Computed values

| formula | symmetry | method | result |
|---|---|---|---|
| hexagonal Er3BeCrS7 | P6_3 | DFT-r2SCAN | mean-field transition temperature TMF without 4f moments 212 K; Weiss constant θ without 4f-electron moments -184 K |
| rhombohedral Ba4NdMn3O12 | R-3m | DFT-r2SCAN | mean-field transition temperature TMF without 4f moments 88 K; Weiss constant θ without 4f-electron moments 85 K; bandwidth of spin-wave excitations 30 meV; magnon stiffness constant D 50 meV Å²; exchange stiffness A 0.56 pJ/m |
| Dy3BeCrS7 | P63 | DFT-r2SCAN | mean-field transition temperature TMF without 4f moments 201 K; Weiss constant θ without 4f-electron moments -174 K |
| hexagonal Nd3MnGaS7 | P6_3 | DFT-r2SCAN | mean-field transition temperature TMF without 4f moments 339 K; Weiss constant θ without 4f-electron moments -349 K; bandwidth of spin-wave excitations 35 meV |